## SrMgAsF (No. 129)
hybrid DFT (HSE06) results
total magnetic moment per atom: 0.00 Bohr magnetons per atom

## AuAl (Pnma), no spin
DFT (r2SCAN) results
compression modulus: 116 GPa

## alpha-boron oxide (No. 152)
DFT (r2SCAN) results
total magnetic moment per atom: 0.00 Bohr magnetons per atom

## TiMn2Rh (P4mm)
DFT (r2SCAN) results
average volume per atom: 14.5 Å^3/atom